{"formula": "anatase TiO2", "sg": "I4_1/amd", "case": "point defect Cu_Ti, charge -2, spin 1/2, about C2v symmetry", "xc": "r2SCAN on HSE06 geometries", "total spin population on the Cu atoms [electrons]": 0.70, "total spin population on the O atoms [electrons]": 0.26, "total spin population on the Ti atoms [electrons]": 0.04}
{"formula": "monoclinic Ga2O3", "case": "point defect Cu_Ga, charge 0, spin 1, on the Ga site with 6 O at a mean 2.00 Å, about Cs symmetry", "xc": "DD-PBE0 on HSE06 geometries", "total spin population on the Cu atoms [electrons]": 1.11, "total spin population on the Ga atoms [electrons]": 0.01, "total spin population on the O atoms [electrons]": 0.88}
{"formula": "wurtzite ZnO", "case": "Cu_Zn-N_O, charge +2, spin 1, about Cs symmetry", "xc": "DD-PBE0 on HSE06 geometries", "total spin population on the Cu atoms [electrons]": 0.54, "total spin population on the N atoms [electrons]": 1.00, "total spin population on the O atoms [electrons]": 0.41, "total spin population on the Zn atoms [electrons]": 0.05}